First-principles data

With PBEsol, we obtain for strontium-doped ZrO2 in the polar Pca2_1 phase, Sr on 3.12% of cation sites with compensating V_O on 1.56% of O sites (polar-phase (111) in-plane lattice, ε∥ = -3%, this phase in its lowest-energy epitaxial orientation, single quasirandom Zr31SrO63 supercell) (remark: not checked against measurements) an energy difference from the polar Pca2_1 film, E − E_film(Pca2_1) of -0.4 meV per formula unit.

Calculations on Hf0.5Zr0.5O2 (Pbcn, SG 60) with cerium at 6.25% of cation sites (polar-phase (001) in-plane lattice, ε∥ = 0%, this phase in its lowest-energy epitaxial orientation, single quasirandom Hf15Zr15Ce2O64 supercell) with r2SCAN (remark: not checked against measurements) yield an energy difference from the polar Pca2_1 film, E − E_film(Pca2_1) of 62.4 meV per formula unit.

With r2SCAN, we obtain for Al:Hf0.5Zr0.5O2 in the antipolar Pbca phase, 6.25 cation% Al, with compensating V_O on 1.56% of O sites (polar-phase (111) in-plane lattice, ε∥ = -2%, this phase in its lowest-energy epitaxial orientation, single quasirandom Hf15Zr15Al2O63 supercell) (remark: not checked against measurements; the polar phase is strongly distorted) an energy difference from the polar Pca2_1 film, E − E_film(Pca2_1) of 12.9 meV per formula unit.

Calculations on P42/nmc tetragonal ZrO2 containing 6.25% cerium on the metal sites (polar-phase (111) in-plane lattice, ε∥ = -2%, this phase in its lowest-energy epitaxial orientation, single quasirandom Zr30Ce2O64 supercell) with HSE06 on r²SCAN+rVV10 geometries (remark: the same calculation in r2SCAN+rVV10 missed its lab check) yield an energy difference from the polar Pca2_1 film, E − E_film(Pca2_1) of 4.7 meV per formula unit.

With r²SCAN+rVV10, we obtain for polar orthorhombic (Pca21) Hf0.5Zr0.5O2 with Ti on 6.25% of the cation sites (clamped to the polar phase's (001) plane at -3% biaxial strain, in its own lowest orientation, one quasi-random Hf15Zr15Ti2O64 cell) (remark: not checked against measurements) an energy difference from the polar Pca2_1 film, E − E_film(Pca2_1) of -61.9 meV per formula unit.

With PBEsol, we obtain for monoclinic HfO2 (P21/c) (epitaxially strained to the (011) plane of the polar phase at +2% biaxial strain, in its own lowest-energy orientation) (remark: not checked against measurements) an energy difference from the polar Pca2_1 film, E − E_film(Pca2_1) of 21.8 meV per formula unit.

Calculations on Sr:HfO2 in the antipolar Pbca phase, 3.12 cation% Sr, with compensating V_O on 1.56% of O sites (polar-phase (001) in-plane lattice, ε∥ = -3%, this phase in its lowest-energy epitaxial orientation, single quasirandom Hf31SrO63 supercell) with PBEsol (remark: not checked against measurements) yield an energy difference from the polar Pca2_1 film, E − E_film(Pca2_1) of -86.5 meV per formula unit.

Calculations on calcium-doped Hf0.5Zr0.5O2 in the polar Pca2_1 phase, Ca on 3.12% of cation sites with compensating V_O on 1.56% of O sites (polar-phase (111) in-plane lattice, ε∥ = +1%, this phase in its lowest-energy epitaxial orientation, single quasirandom Zr16Hf15CaO63 supercell) with PBEsol (remark: not checked against measurements) yield an energy difference from the polar Pca2_1 film, E − E_film(Pca2_1) of 0.0 meV per formula unit.

With LDA, we obtain for P42/nmc tetragonal Hf0.5Zr0.5O2 containing 6.25% silicon on the metal sites (polar-phase (111) in-plane lattice, ε∥ = -2%, this phase in its lowest-energy epitaxial orientation, single quasirandom Hf15Zr15Si2O64 supercell) (remark: the same calculation in r2SCAN+rVV10 missed its lab check; the tetragonal cell is distorted, and is tetragonal only on average) an energy difference from the polar Pca2_1 film, E − E_film(Pca2_1) of -62.0 meV per formula unit.

Calculations on yttrium-doped Hf0.5Zr0.5O2 in the polar Pca2_1 phase, Y on 6.25% of cation sites with compensating V_O on 1.56% of O sites (polar-phase (111) in-plane lattice, ε∥ = +2%, this phase in its lowest-energy epitaxial orientation, single quasirandom Hf15Zr15Y2O63 supercell) with r²SCAN+rVV10 (remark: not checked against measurements) yield an energy difference from the polar Pca2_1 film, E − E_film(Pca2_1) of 0.0 meV per formula unit.

Calculations on HfO2 in the tetragonal P42/nmc structure with Ba replacing 3.12% of the cations, charge-balanced by vacancies on 1.56% of the O sites (polar-phase (111) in-plane lattice, ε∥ = -1%, this phase in its lowest-energy epitaxial orientation, single quasirandom Hf31BaO63 supercell) with LDA (remark: the same calculation in r2SCAN+rVV10 missed its lab check; the tetragonal cell is distorted, and is tetragonal only on average) yield an energy difference from the polar Pca2_1 film, E − E_film(Pca2_1) of 37.4 meV per formula unit.

With PBEsol, we obtain for Pbcn-phase HfO2 with Mg substituting 3.12% of the cations, compensated by O vacancies at 1.56% of O sites (polar-phase (001) in-plane lattice, ε∥ = -3%, this phase in its lowest-energy epitaxial orientation, single quasirandom Hf31MgO63 supercell) (remark: not checked against measurements) an energy difference from the polar Pca2_1 film, E − E_film(Pca2_1) of 13.6 meV per formula unit.

With HSE06 on r²SCAN+rVV10 geometries, we obtain for ZrO2 in the tetragonal P42/nmc structure with Al replacing 6.25% of the cations, charge-balanced by vacancies on 1.56% of the O sites (polar-phase (001) in-plane lattice, ε∥ = 0%, this phase in its lowest-energy epitaxial orientation, single quasirandom Zr30Al2O63 supercell) (remark: the same calculation in r2SCAN+rVV10 missed its lab check) an energy difference from the polar Pca2_1 film, E − E_film(Pca2_1) of 2.8 meV per formula unit.

Calculations on monoclinic Hf0.5Zr0.5O2 (P21/c) (polar-phase (111) in-plane lattice, ε∥ = +1%, this phase in its lowest-energy epitaxial orientation, single quasirandom Hf16Zr16O64 supercell) with r²SCAN+rVV10 (remark: not checked against measurements) yield an energy difference from the polar Pca2_1 film, E − E_film(Pca2_1) of 22.5 meV per formula unit.

Calculations on Ti-doped antipolar orthorhombic Pbca ZrO2 with 6.25% of the cation sites occupied by Ti (polar-phase (001) in-plane lattice, ε∥ = +1%, this phase in its lowest-energy epitaxial orientation, single quasirandom Zr30Ti2O64 supercell) with r2SCAN (remark: not checked against measurements) yield an energy difference from the polar Pca2_1 film, E − E_film(Pca2_1) of 0.1 meV per formula unit.

With PBEsol, we obtain for monoclinic (P21/c) HfO2 with Ca on 3.12% of the cation sites and compensating vacancies on 1.56% of the O sites (clamped to the polar phase's (111) plane at +2% biaxial strain, in its own lowest orientation, one quasi-random Hf31CaO63 cell) (remark: not checked against measurements) an energy difference from the polar Pca2_1 film, E − E_film(Pca2_1) of -16.0 meV per formula unit.

With LDA, we obtain for antipolar orthorhombic (Pbca) ZrO2 with Sc on 6.25% of the cation sites and compensating vacancies on 1.56% of the O sites (clamped to the polar phase's (111) plane at +2% biaxial strain, in its own lowest orientation, one quasi-random Zr30Sc2O63 cell) (remark: not checked against measurements) an energy difference from the polar Pca2_1 film, E − E_film(Pca2_1) of -2.6 meV per formula unit.

Calculations on polar orthorhombic (Pca21) HfO2 with Al on 6.25% of the cation sites and compensating vacancies on 1.56% of the O sites (clamped to the polar phase's (001) plane at 0% biaxial strain, in its own lowest orientation, one quasi-random Hf30Al2O63 cell) with r2SCAN (remark: not checked against measurements) yield an energy difference from the polar Pca2_1 film, E − E_film(Pca2_1) of 0.0 meV per formula unit.

Calculations on antipolar orthorhombic (Pbca) ZrO2 with Ge on 6.25% of the cation sites (clamped to the polar phase's (001) plane at +1% biaxial strain, in its own lowest orientation, one quasi-random Zr30Ge2O64 cell) with r²SCAN+rVV10 (remark: not checked against measurements) yield an energy difference from the polar Pca2_1 film, E − E_film(Pca2_1) of 28.4 meV per formula unit.

Calculations on Y-substituted m-phase ZrO2 (P21/c) with an Y cation fraction of 6.25% and a compensating O-vacancy fraction of 1.56% (polar-phase (001) in-plane lattice, ε∥ = +1%, this phase in its lowest-energy epitaxial orientation, single quasirandom Zr30Y2O63 supercell) with LDA (remark: not checked against measurements) yield an energy difference from the polar Pca2_1 film, E − E_film(Pca2_1) of -30.2 meV per formula unit.

Calculations on Ce-doped antipolar orthorhombic Pbca HfO2 with 6.25% of the cation sites occupied by Ce (polar-phase (111) in-plane lattice, ε∥ = 0%, this phase in its lowest-energy epitaxial orientation, single quasirandom Hf30Ce2O64 supercell) with LDA (remark: not checked against measurements) yield an energy difference from the polar Pca2_1 film, E − E_film(Pca2_1) of -13.4 meV per formula unit.

Calculations on monoclinic (P21/c) Hf0.5Zr0.5O2 with Ga on 6.25% of the cation sites and compensating vacancies on 1.56% of the O sites (clamped to the polar phase's (111) plane at -1% biaxial strain, in its own lowest orientation, one quasi-random Hf15Zr15Ga2O63 cell) with PBEsol (remark: not checked against measurements; the monoclinic phase is strongly distorted) yield an energy difference from the polar Pca2_1 film, E − E_film(Pca2_1) of -1.1 meV per formula unit.

With HSE06 on r²SCAN+rVV10 geometries, we obtain for monoclinic (P21/c) ZrO2 with Si on 6.25% of the cation sites (clamped to the polar phase's (001) plane at -2% biaxial strain, in its own lowest orientation, one quasi-random Zr30Si2O64 cell) (remark: not checked against measurements; the monoclinic phase is strongly distorted) an energy difference from the polar Pca2_1 film, E − E_film(Pca2_1) of -54.0 meV per formula unit.

With r²SCAN+rVV10, we obtain for Gd-substituted m-phase ZrO2 (P21/c) with a Gd cation fraction of 6.25% and a compensating O-vacancy fraction of 1.56% (polar-phase (001) in-plane lattice, ε∥ = 0%, this phase in its lowest-energy epitaxial orientation, single quasirandom Zr30Gd2O63 supercell) (remark: not checked against measurements) an energy difference from the polar Pca2_1 film, E − E_film(Pca2_1) of -15.1 meV per formula unit.